Simulation summary

[optB88-vdW//rev-vdW-DF2] CH3CCHCCH on a ScSi(010) surface terminated by both Sc and Si atoms (indexed with c < a < b) (remark: the same calculation in rev-vdW-DF2 missed its lab check): formation energy (against CH4(g) and H2(g)) = 5.11 eV
[ωB97M-V//ωB97X-D3(BJ)] dissociative ionization of gaseous HCl by electron impact to form Cl⁺ + H + 2 e⁻ (remark: not checked against measurements): thermochemical threshold energy at 0 K = 17.38 eV
[RPBE on r2SCAN geometries] TaN in P-6m2, Cu migration by the vacancy mechanism, on Ta's site, paired with a vacancy of Ta (remark: not checked against measurements; activation energies built on it missed their lab check): migration barrier (within the (001) plane) = 2.90 eV, upper bound on the migration barrier (in all three dimensions) = 4.20 eV, top of the highest hop in which the guest moves (above the lowest guest-vacancy pair) = 1.03 eV
[r2SCAN-D4//ωB97X-D3(BJ)] gaseous Mo(SiMe3)F5, name: pentafluoro(trimethylsilyl)molybdenum (remark: not checked against measurements; lacks the spin-orbit correction; the neutral has a lower form): adiabatic electron affinity (the anion is in loosely held pieces) = 3.13 eV
[HSE06 on r2SCAN+rVV10 geometries] wurtzite Al0.75Sc0.25N with Zn on 8.33% of the cation sites and Si on 8.33% of the cation sites, stress-free, one quasi-random Al28Sc12Si4Zn4N48 cell, uniform polarization reversal through the layered hexagonal structure: calculated band gap (at the transition state) = 3.1 eV
[r2SCAN+rVV10] β-Si3N4(0001) with 6.0 NH2 and 6.0 NH per nm², band of the symmetric N-H stretch of NH2 bonded to Si (2 modes per cell) at the reacting site after the step N-MoF5* + NH3 → N-MoF4(NH2)* + HF (earlier: MoF6 binds at N-H and loses F as HF; one surface proton had also moved), 1.5 nm² cell (remark: such values missed their lab check in r2SCAN+rVV10; the product may have lower forms): harmonic wavenumber (intensity-weighted mean) = 3501 cm-1, anharmonic wavenumber (Morse estimate) = 3343 cm-1, harmonic wavenumber with D in place of H = 2531 cm-1
[DD-RSH-CAM] monoclinic As2Te3, In dopant on an As site, 4i Wyckoff site, 6 Te neighbours, mean distance 2.87 Å (remark: a further charge may be stable; this method missed its lab check): only stable charge = 0.00 e
[HSE06 on r2SCAN geometries] amorphous InGaZnO4 (cooled at 270 K/ps), O atom (bonded to 3 In and 1 Zn; 2.72 Å from the defect) at an O vacancy holding one H (charge +1; as H on metal; the missing O was bonded to 2 In and 2 Zn; nearest metals Zn at 2.0 Å, Zn at 2.0 Å, In at 2.1 Å, Zn at 3.2 Å and Ga at 3.3 Å) (remark: such values missed their lab check; a learned potential made the glass; includes a lasting rearrangement of the glass): quadrupole coupling C_Q of ¹⁷O = -3.34 MHz
[HSE06 (partly with r2SCAN force constants) + T-matrix and Boltzmann transport] c-BN, Na in an interstitial position, charge state +1, free-carrier scattering neglected (remark: the same calculation in r2SCAN missed its lab check on dopants that give free carriers; the defect's scattering is probably a little low): threshold defect concentration (lowering the lattice thermal conductivity at 300 K by 10%) = 3.2e+18 cm⁻³, threshold defect concentration (lowering the lattice thermal conductivity at 300 K by 50%) = 4.8e+19 cm⁻³
[a collision-limit estimate on PBE0-D3(BJ)] gas-phase reaction ZrCpBr3 → ZrCpBr2 + Br (remark: not checked against measurements): log10 of an upper bound on the high-pressure rate constant in s⁻¹ (200 °C) = -24.7, log10 of an upper bound on the high-pressure rate constant in s⁻¹ (300 °C) = -17.3, log10 of an upper bound on the high-pressure rate constant in s⁻¹ (400 °C) = -12.0
[rev-vdW-DF2] amorphous SiO2 surface carrying 4.1 × 10¹⁴ OH/cm², band of the symmetric Si-Cl stretch of Cl bonded to Si (mixed with the motion of the slab's own bonds; skeletal bend at Si bonded to three Cl and O; one mode per cell) at the reacting site before the step O-H* + O-SiCl3* → (O)2SiCl2* + HCl (earlier: SiCl4 binds at O-H and loses Cl as HCl), 1.5 nm² surface cell (remark: such values missed their lab check in r2SCAN+rVV10; one small patch, and a learned potential made the glass; less sure, as it couples to atoms that were held): harmonic wavenumber = 439 cm-1
[CCSD(T)//ωB97X-D3(BJ)] gas-phase dissociative electron attachment e⁻ + GeH3(OiPr) → GeH2(OiPr) + H⁻ (remark: not checked against measurements): thermochemical threshold energy at 0 K = 2.81 eV
[DFT (r2SCAN)] amorphous In-Ga-Zn oxide (In:Ga:Zn = 1:1:2), Zn atom (bonded to 4 O; 3.41 Å from the defect) at interstitial H (charge -1; as H on metal; nearest metals Zn at 1.7 Å, Zn at 1.7 Å, Zn at 2.7 Å, In at 2.9 Å and Zn at 3.0 Å) (remark: such values missed their lab check; a learned potential made the glass; usually not the lowest form at this charge): quadrupole coupling C_Q of ⁶⁷Zn = 26.5 MHz, field-gradient asymmetry η = 0.24
[RPBE//r2SCAN+rVV10] otherwise bromine-terminated Si(001) 2x1 surface, reaction AsH3(g) → AsH2* + H* (dissociative adsorption) at the two atoms of one dimer (bare Si and bare Si), 2.36 nm² supercell (remark: not checked against measurements): adsorption energy before reaction (negative if bound) = -0.42 eV, reaction energy (from the separated reactants to the product) = -1.79 eV
[HSE06-D3(BJ)//r2SCAN+rVV10] hydroxylated monoclinic ZrO2(-111), with 4.5 bridging OH per nm², reaction [C2H5O]* + MoO2Cl2 → Cl* + [C2H5O]MoO2Cl at a full inhibitor layer of ethanol (bound by EtOH + OH* → C2H5O* + H2O; 4.5 per nm²), 1.33 nm² cell (remark: not checked against measurements; other bonds change too): reaction energy (from the separated reactants to the separated products) = -0.05 eV
[LAK + defect scattering theory] RhAl in Pm-3m, antisite Rh on the Al sublattice (remark: not checked against measurements; may not be converged with the cell's size): residual resistivity in the dilute limit = 20.4 μΩ cm per at.%